Calculated properties

r²SCAN run on a-InGaZnO4 at a low density of 5.53 g/cm³, O atom (bonded to 1 Ga and 2 Zn; 3.08 Å from the defect) at an O vacancy holding two H (charge 0; as two H on metals; the missing O was bonded to 1 In, 1 Ga and 1 Zn; nearest metals Zn at 2.6 Å, In at 2.6 Å, Ga at 2.7 Å, Zn at 2.9 Å and Zn at 3.2 Å) (remark: not checked against measurements; a learned potential made the glass; with the core hole its sign may differ) finished: O 1s binding energy shift without final-state effects, relative to the O average in the defect-free film = -0.57 eV, initial-state O 1s core-level shift (CLS) from the same atom's binding energy in the pristine structure = -0.10 eV